First-principles data

| compound | case | theory | remark | zero-point correction to the activation barrier (from the adsorbed state) [eV] | zero-point correction to the transition-state energy (relative to the separated reactants) [eV] | zero-point correction to the adsorption energy before reaction [eV] | zero-point correction to the reaction energy (from the separated reactants to the product) [eV] |
|---|---|---|---|---|---|---|---|
| amorphous SiO₂ terminated with free OH groups at 1.4 per nm² | etch step (*O)2Si(OH)2 + H2O(g) → (*O)Si(OH)3 + *OH (H2O breaking the Si-O back bond, with a neighbouring group of the surface as the proton's relay; once the site has reacted with 1 H2O), scission of the 1.63 Å bond at the Si with starting Si-O bonds of 1.61, 1.62, 1.63 and 1.63 Å, in-plane cell area 1.45 nm² | r²SCAN+rVV10 | one patch of a glass that a learned potential made; one site of one small amorphous model; the surface is metastable, as it has a lower form | -0.10 | 0.02 | 0.12 | 0.12 |